DFT results

r2SCAN+rVV10 run on TiVSe2I2 (space group Imm2) finished: average volume per atom = 26.4 Å³ per atom
r2SCANh run on Lu3AgSiS7 (space group #173) finished: heat of formation = -1.64 eV per atom
r²SCAN run on GdVRu4Si3 (space group #129) finished: total magnetic moment per atom = 0.00 μB per atom
r2SCAN+D4 run on MoO2F2 (space group #42) finished: density = 4.27 g/cm³, ΔE vs. competing phases = -29 meV per atom; vs experiment: MoO2F2 (phase not stated): density 3.494 g/cm³ (298 K)
r2SCAN+U+rVV10 run on 3R-AgCrO2 finished: heat of formation = -1.65 eV per atom
r²SCAN run on CaTi2O5 (space group #59) finished: density = 3.49 g/cm³, ΔE vs. competing phases = 17 meV per atom, cohesive energy = 6.59 eV per atom
r2SCAN+U run on Mg2NiCo2O5 (space group #2) finished: average volume per atom = 9.4 Å³ per atom
r2SCAN+rVV10 run on TiCCl4F4 (space group #2) finished: heat of formation = -1.94 eV per atom
r²SCAN run on La3Tm3AuBi2 (space group P-62m) (remark: 4f levels left out) finished: computed E_g = 0.00 eV
r2SCAN+rVV10 run on Gd2NCl2 (space group P3m1) (remark: the magnetic order is undecided) finished: total magnetic moment per atom = 2.99 μB per atom
r²SCAN run on GdHg2Cd (space group #225) finished: shear modulus of elasticity = 21 GPa, E-modulus = 57 GPa
HSE06 run on CaSO4 (space group #141) finished: computed lowest direct bandgap = 7.99 eV, density = 3.00 g/cm³, ΔE vs. competing phases = 22 meV per atom; vs experiment: CaSO4 (Cmcm): density 2.96 g/cm³ (anhydrous)